compound, symmetry, system, theory, remark, result
V4AlSe8, F-43m, "neutral Se interstitial, 26-atom cell", HSE12s, -, net spin magnetisation per cell 14 μ_B; largest local magnetic moment (spin contribution) 1.993 μ_B
Mg3Zn4O7, Imm2, "neutral Zn vacancy (site 1 of 2), 28-atom cell", r2SCAN+D3(BJ)-ATM, -, net spin magnetisation per cell 2 μ_B; largest local magnetic moment (spin contribution) 0.413 μ_B
SrScPt2Zn, I-4m2, "O(i)^0 defect, relative to the pure elements, supercell of 25 atoms", r2SCAN meta-GGA, -, formation energy E_f -3.21 eV
NbTa4Mo, P-1, -, OFR2, -, computed E_gap 0.00 eV
cadmium carbodiimide, R-3m, "Fe(Cd) defect, on 1 of 13 sublattice sites", M08-SO, doubtful, computed widest DOS gap near the Fermi level E_F 5.900 eV
Ti3WCo2, P4/mmm, -, r2SCAN+rVV10, -, average volume per atom 13.8 Å³/atom
Y3Sc2Sb3, P63/mcm, "La(Y) defect, La doping level: 16.7%", DFT (PBEsol), -, mean density of states in a window of roughly ±0.4 eV centred on E_F 0.866 states/eV per atom
(10-10) WMoC surface, P-3m1, film 5.3 angstroms in thickness, DFT (PBEsol), -, work function φ 3.88 eV
(10-10) YHfCoAs2 surface, P63mc, film 10.4 angstroms in thickness, r2SCAN+rVV10, doubtful: it includes the strain energy of another functional's geometry, E_surf 2.12 J/m^2
gamma-elemental iron, -, "Sb(Fe) defect, on 1 of 27 sublattice sites", SevenNet-0 (machine-learned potential), -, substitutional energy 1.08 eV
(110) Sc4AgCu surface, P4/mmm, film 6.9 angstroms in thickness, r2SCAN meta-GGA, doubtful, mean density of states in a window of roughly ±0.2 eV centred on E_F 1.105 states/eV per atom; largest local magnetic moment (spin contribution) 0.279 μ_B
BaCuZn2, R-3m, -, r2SCAN meta-GGA, -, average volume per atom 23.4 Å³/atom